Computed values

single Co adatom on the Ta(110) surface alloy with 25 at.% Si in the outermost layer by transition-state theory on PBEsol with r2SCAN+rVV10's prefactor (remark: not checked against measurements; the adatom is metastable, as it's lower once it enters or rearranges the surface; probably depends on the cell's size; the added element's arrangement is assumed; the prefactor is assumed, and may be tenfold off) => kex per path, adatom ↔ surface atom (T = 25 °C) 27000 s⁻¹, kex per path, adatom ↔ surface atom (T = 100 °C) 1.3e+06 s⁻¹, kex per path, adatom ↔ surface atom (T = 250 °C) 1.1e+08 s⁻¹, kex per path, adatom ↔ surface atom (T = 400 °C) 1.4e+09 s⁻¹
single Al adatom on 1.5% biaxially tensile-strained Cu(100) by transition-state theory on r2SCAN+rVV10 (remark: not checked against measurements; the prefactor is assumed, and may be tenfold off) => kex per path, adatom ↔ surface atom (T = 25 °C) 45 s⁻¹, kex per path, adatom ↔ surface atom (T = 100 °C) 7900 s⁻¹, kex per path, adatom ↔ surface atom (T = 250 °C) 2.8e+06 s⁻¹, kex per path, adatom ↔ surface atom (T = 400 °C) 7.4e+07 s⁻¹
Au monomer on Mo(100) by transition-state theory on r2SCAN+rVV10 with PBEsol's prefactor (remark: this method missed its lab check on barriers; probably depends on the cell's size; the slab's magnetism may be an artefact; the prefactor is assumed, and may be tenfold off) => kex per path, adatom ↔ surface atom (T = 25 °C) 3.7e-09 s⁻¹, kex per path, adatom ↔ surface atom (T = 100 °C) 5e-05 s⁻¹, kex per path, adatom ↔ surface atom (T = 250 °C) 2.6 s⁻¹, kex per path, adatom ↔ surface atom (T = 400 °C) 1000 s⁻¹